Calculated properties

[r²SCAN] B interstitial at the Σ11 (113)/[1-10] symmetric tilt GB in CoSi2 (fluorite structure), one solute atom per 0.94 nm² (remark: not checked against measurements; it's nearly two separate defects in one place): segregation energy from its most stable form, which pushes one Co off its site into an interstice, in bulk CoSi2 (negative if bound) (most stable site) = -0.01 eV
[r²SCAN] F (interstitial) at the CoSi2(111)∥Ti(0001) coincidence interface (CoSi2 termination: Si), one solute atom per 0.86 nm², matched at 7:12 surface cells, rotated by 10.9°, Ti strained by -2.2% and -2.2% (remark: not checked against measurements; an idealized interface, with no sites tried inside the Ti; the partner has distorted; it has slipped into the other material's first layer; the host has moments that may be an artifact; the interface was relaxed in a higher electronic state): segregation energy from its most stable form, which pushes one Co off its site into an interstice, in bulk CoSi2 (negative if bound) (most stable site) = -3.35 eV